{"formula": "gaseous Mn(iPr-amd)2", "case": "name: bis(N,N'-diisopropylacetamidinato)manganese", "xc": "binary-encounter-Bethe (BEB) theory on G0W0 levels//ωB97X-D3(BJ)", "remark": "not checked against measurements", "total electron ionization cross section at 8 eV [Å²]": 0.308, "total electron ionization cross section at 10 eV [Å²]": 1.42, "total electron ionization cross section at 12 eV [Å²]": 3.26, "total electron ionization cross section at 15 eV [Å²]": 9.22, "total electron ionization cross section at 20 eV [Å²]": 22.4, "total electron ionization cross section at 30 eV [Å²]": 41.2}
{"formula": "amorphous In-Zn oxide (In:Zn = 5:1)", "case": "O atom (of a hydroxyl; neighbours Zn at 2.17 Å (which has 5 O), In at 2.19 Å (5 O), In at 2.34 Å (6 O); H at 0.969 Å; 0.97 Å from the defect) at interstitial H (charge +1; as a hydroxyl; nearest metals Zn at 2.5 Å, In at 2.6 Å, In at 2.6 Å, In at 3.0 Å and Zn at 3.2 Å)", "xc": "r2SCAN with a full core hole", "remark": "such values missed their lab check; a learned potential made the glass", "ΔE_onset (O K-edge XAS, relative to the same atom without the defect) [eV]": 1.69, "O K-edge absorption centroid shift relative to the same atom without the defect [eV]": 0.71}
{"formula": "amorphous InZnO_x (In/Zn = 1/2)", "case": "Zn atom (with a share of the trapped electrons; neighbours O at 1.92 and 1.94 Å; nearest metal In at 2.69 Å; 1.75 Å from the defect) at an O vacancy (charge 0; the missing O was bonded to 1 In and 3 Zn; nearest metals Zn at 1.7 Å, In at 2.4 Å, Zn at 2.4 Å, Zn at 2.7 Å and Zn at 3.0 Å)", "xc": "LAK ΔSCF on r2SCAN geometries", "remark": "not checked against measurements; a learned potential made the glass", "Zn 2p core-level binding energy shift relative to the Zn average in the defect-free film [eV]": 0.37}
{"formula": "gallium dangling bond back-bonded to three N atoms with an H atom added, near the interface of SiO₂ on the polar faces of Al₀.₂₅Ga₀.₇₅N", "case": "in Al₀.₂₅Ga₀.₇₅N, 0.6 Å from the metal-polar Al₀.₂₅Ga₀.₇₅N(0001)/SiO₂ interface (no. 1)", "xc": "HSE06", "remark": "one site in one model; a lower structure may be missing; a form with H as a separate proton is probably lower; not checked against measurements", "dissociation energy for release of a free H atom, defect charge q = 0 in both initial and final states [eV]": 3.33, "Eb vs. free H atom (EF = EV of Al₀.₂₅Ga₀.₇₅N, positive when bound) [eV]": 0.25}
{"formula": "monoclinic HfO₂", "case": "complex formed by magnesium at the hafnium position and titanium at the hafnium position, charge -1, spin 1/2, about C1 symmetry, nucleus: Hf with 7 O at 2.03 to 2.23 Å, 2.17 Å from the atom with the most spin", "xc": "HSE06", "remark": "this charge is never the stable one", "net spin within the atom's Voronoi cell [electrons]": -0.011, "s-orbital spin population in the atom's PAW sphere [electrons]": -0.001, "p-projected spin magnetization within the atom's PAW sphere [electrons]": -0.001, "d contribution to the site's PAW-sphere spin magnetisation [electrons]": -0.011}
{"formula": "bare (100) surface of ZrN", "case": "ordered monolayer of the carboxylic acid C11H5F17O2 (R-COOH → RCOO* + ½ H2, R = 1H,1H,2H,2H-perfluorodecyl), molecular coverage 3.18 nm⁻², 2 per periodic cell", "xc": "BEEF-vdW on rev-vdW-DF2 geometries", "remark": "this kind of calculation missed its lab check; such changes were mostly too negative", "ΔWF upon coating [eV]": 1.24}
{"formula": "reactant complex of the gas-phase ligand exchange Ta((CH3)3CN)(N(CH3)2)3 + BH3 → TaH((CH3)3CN)(N(CH3)2)2 + BH2N(CH3)2", "case": "total electron spin 0", "xc": "ωB97M-V//ωB97X-D3(BJ)", "remark": "not checked against measurements", "ΔH_298 with respect to the isolated reactants [kJ mol⁻¹]": -171.5}
{"formula": "Si dangling bond back-bonded to three O atoms near the SiO₂/Si(110) interface", "case": "4.3 Å into the amorphous SiO2 from interface 2, total charge 0, reaction: Si-H + H2O → Si-OH + H2", "xc": "HSE06 + transition-state theory with a kT/h prefactor", "remark": "one path at one site in one model; may include a change elsewhere in the stack; the reactants have a lower arrangement; not checked against measurements", "lg(kf/s⁻¹), ZPE-corrected, at 125 °C": 3.7, "lg(kf/s⁻¹), ZPE-corrected, at 400 °C": 7.7}
{"formula": "polar orthorhombic (Pca2_1) Hf₀.₅Zr₀.₅O₂, Al on 6.25% of cation sites, Ti on 3.12% of cation sites, compensating O vacancies on 1.56% of O sites", "case": "fully relaxed, single Zr₁₅Hf₁₄Al₂TiO₆₃ SQS", "xc": "r2SCAN+rVV10", "Ti effective coordination number": 5.5, "mean bond length of titanium atoms [angstrom]": 1.949, "O effective coordination number": 3.2, "mean bond length of oxygen atoms [angstrom]": 2.105}
{"formula": "In dangling bond (backed by two P and one O) with Si in place of the In near the interface of Al2O3 on In-terminated InP(001)", "case": "0.4 Å beneath interface 1 in InP, upper cation-terminated (001) InP–Al₂O₃ interface", "xc": "r2SCAN", "remark": "one site in one model; the same calculation in HSE06 missed its lab check", "E(+1/0) − EV, with EV of InP [eV]": 0.65}
{"formula": "α-cristobalite SiO₂(101) surface with 4.9 single silanol groups per nm²", "case": "band of the scissor of OH2 bonded to La (one mode per cell) at the reacting site after the step La-O-H* + Hf(NMe2)4 → La-O-Hf(NMe2)3* + HNMe2 (earlier: LaCp3 binds at O-H and loses Cp as CpH, then H2O replaces the grafted group's Cp with OH, releasing CpH (twice)), 1.6 nm² surface cell", "xc": "PBEsol", "remark": "not checked against measurements; another conformer than in r2SCAN+rVV10; other bonds also changed, which the equation doesn't show; the product may have lower forms; rough, from few k-points", "IIR per cell (in-plane, x + y) [km/mol]": 86}
{"formula": "Ni2Si", "sg": "Pnma", "case": "Os migration by the interstitial mechanism, axes b < a < c", "xc": "r2SCAN", "Bader charge of Os in the lowest-energy configuration [e]": -0.84, "magnetic moment of Os in the lowest-energy state [μB]": 0, "relaxation volume in the lowest-energy state [Å³]": 22.0, "shortest Os-Si distance in the lowest-energy state [angstrom]": 2.39, "shortest Os-Ni distance in the lowest-energy state [angstrom]": 2.64}
{"formula": "ScF3(100) at its fivefold site", "case": "reaction Sc(C2H5)* + F* + C2H6(g) → Sc(C2H5)2* + HF(g) at a top Sc atom (originally bonded to 5 F), 1.62 nm² cell", "xc": "HSE06-D3(BJ)//r2SCAN+rVV10", "remark": "not checked against measurements; includes a rearrangement of the surface", "energy of reaction for ligand uptake [eV]": 2.60}
{"formula": "adsorbate-free Cu (111) facet", "case": "surface Cu atom (bonded to 9 Cu, and to Ti of the adsorbate; level with the adsorbate-free surface's top heavy atom; Cu-Cu 2.48 to 2.56 Å, Cu-adsorbate Ti 3.09 Å; one of 2 alike) beside the adsorbed product of the step Ti(NMe2)3* → Ti(NMe2)2* + NMe2* (earlier: Ti(NMe2)4 dissociates at its bond to NMe2), surface concentration Γ = 1.14 nm⁻²", "xc": "RPBE ΔSCF on r2SCAN+rVV10 geometries", "remark": "its lab check passed, but had no case like this; the product may have lower forms", "Cu 2p3/2 core-level binding energy relative to EF (calibrated against one experimental peak) [eV]": 932.55, "XPS chemical shift of Cu 2p3/2 from the substrate component [eV]": -0.26}
{"formula": "Al₂Au", "sg": "No. 225", "case": "free-standing (110) slab, 0.85 nm thick,, 4-monolayer film, J ∥ [001], 300 K", "xc": "PBEsol on rescaled r2SCAN geometries", "remark": "not checked against measurements", "width-normalized ballistic conductance at ΔEF = -0.2 eV [G₀/nm]": 8.49, "width-normalized ballistic conductance at ΔEF = -0.1 eV [G₀/nm]": 8.05, "width-normalized ballistic conductance at ΔEF = +0.1 eV [G₀/nm]": 8.21, "width-normalized ballistic conductance at ΔEF = +0.2 eV [G₀/nm]": 7.71}
{"formula": "BN", "sg": "F-43m", "case": "C on N's site next to S on N's site, charge +1, spin 1/2, about Cs symmetry, nucleus: N with 4 B at 1.55 to 1.58 Å, 2.56 Å from the atom with the most spin", "xc": "r2SCAN on HSE06 geometries", "remark": "in a test radical the isotropic part was over 25% off the all-electron value", "isotropic hyperfine parameter A_iso of ¹⁴N [MHz]": 9.06, "dipolar hyperfine coupling T of ¹⁴N (A∥ = A_iso + 2T) [MHz]": 4.07}
{"formula": "the reaction Rh(EtCp)(cod)* → Rh(cyclo[C(CHCH3)CHCHCHCH])(cod)* + H* on Rh(111) precovered with 5.7 CO per nm²", "case": "1.57 nm² cell, cod: 1,5-cyclooctadiene", "xc": "rev-vdW-DF2", "remark": "this method missed its lab check on clean surfaces' barriers; any barrier to entering the layer is left out", "apparent activation energy relative to the gas-phase reactant [eV]": -2.26}
{"formula": "monoclinic ZrO2", "sg": "P21/c", "case": "Al on Zr's site next to interstitial H, charge -1, spin 1/2, about C1 symmetry, nucleus: Zr with 7 O at 2.08 to 2.25 Å, 3.31 Å from the atom with the most spin", "xc": "DD-PBE0 on HSE06 geometries", "remark": "this charge is never the stable one", "net spin within the atom's Voronoi cell [electrons]": 0.123}
{"formula": "aqueous cleavage of the Sn-O bond of Sn(CH3)2(OH)-OSn(OH)2CH3 (a cluster model of a tin-oxo resist) by F⁻", "case": "3 additional explicit waters, etchant concentration 1 mol/L, via initial coordination of the entering group to the metal", "xc": "LC-ωPBE-D3(BJ)/SMD//B3LYP-D4", "remark": "this method missed its lab check; the change with temperature is unreliable; rough, as its top isn't a saddle; the metal has fewer neighbors than in many solids, so may react far more easily than its film; the metal may hold too few waters; ωB97M-V's barriers on metals are below measured ones; forms with a further bridge, which can be much lower, were left out", "log10 of the pseudo-first-order Eyring rate constant per bond in s⁻¹ at 80 °C and 1 mol/L etchant": 7.2}
{"formula": "ZrSiO4", "sg": "I41/amd", "case": "interstitial Co", "xc": "G0W0 from r2SCAN + r2SCAN relaxation energies", "remark": "a lower state may be missing; less sure for a partly filled d or f shell; the carriers may be the host's own; a charge may not be stable; the host's gap may be too narrow; not converged with the cell's size; not checked against measurements", "transition level (−/3−) above Ev [eV]": 6.68}
{"formula": "Si", "case": "complex formed by a substitutional gold atom and a substitutional antimony atom, charge +1, spin 1/2, about Cs symmetry, nucleus: Sb with 3 Si at 2.53 to 2.54 Å and 1 Au at 2.61 Å, part of the defect, 4.08 Å from the atom with the most spin", "xc": "DD-PBE0 on HSE06 geometries", "remark": "the ground state is unsure", "¹²¹Sb NQCC [MHz]": 263, "net spin within the atom's Voronoi cell [electrons]": 0.015}
{"formula": "Sn-decorated Σ9 (221)[11̄0] symmetric tilt grain boundary in bcc Mo", "case": "Mo-site substitution, solute areal density 3.36 nm⁻²", "xc": "r2SCAN", "nearest-neighbor Sn-Mo distance (shortest) [angstrom]": 2.83, "Sn solute Bader net charge [e]": -0.08, "GB expansion along the plane normal, referenced to the clean GB [angstrom]": 0.14}
{"formula": "antiparallel bilayer of GaSe-type InS in AbbA CbbC stacking", "case": "site order: bottom to top, uppercase = anion", "xc": "optB86b-vdW", "remark": "not checked against measurements", "energy vs. the AbbA BaaB stacking [meV per unit cell]": -2.49, "interlayer gap Δz between the interfacial atomic planes [angstrom]": 2.911, "rigid-layer shear mode frequency [cm^-1]": 15.7, "interlayer breathing frequency ωLB in the rigid-layer model [cm^-1]": 25.0}
{"formula": "a bilayer of PtSSe (Se-Pt-S from the bottom) on PtS2 in AbC AbC stacking", "case": "sites lettered from the bottom, anions in capitals, strained to a common lattice", "xc": "r2SCAN+rVV10", "remark": "not checked against measurements", "energy of the top of the valence band measured from the vacuum level on the upper side, at 0.23 of the distance from Γ to K [eV]": -6.452, "layer-projected weight of the valence band maximum (VBM) on layer 1 from the bottom [%]": 35, "layer-projected weight of the valence band maximum (VBM) on layer 2 from the bottom [%]": 65, "energy of the conduction band bottom at 0.50 of the Γ-to-M distance, measured from the vacuum level above [eV]": -5.300, "layer 1 contribution to the CBM (layers counted from the bottom) [%]": 75, "layer 2 contribution to the CBM (layers counted from the bottom) [%]": 25}